Computed values

S-doped AlN (P63mc, 1.39% of N sites substituted, 6.7×10²⁰ cm⁻³), periodic charge-neutral dopants, lattice of the undoped crystal from r2SCAN, site point group m, no spin-orbit coupling by TASK on r2SCAN geometries (remark: not checked against measurements) => sulfur character of the conduction band edge 0.5 %, exchange splitting of the conduction band minimum (minority minus majority spin) -0.118 eV